Calculations on an O atom (bonded to 2 In and 2 Ga; 3.22 Å from the defect) at interstitial H (charge -1; as H on metal; nearest metals Ga at 1.6 Å, In at 2.5 Å, In at 2.8 Å, In at 3.1 Å and Ga at 3.2 Å) in non-crystalline InGaZnO₄ with r²SCAN (remark: such values missed their lab check; a learned potential made the glass; usually not the lowest form at this charge) yield a quadrupole coupling C_Q of ¹⁷O of 3.74 MHz and a field-gradient asymmetry η of 0.77.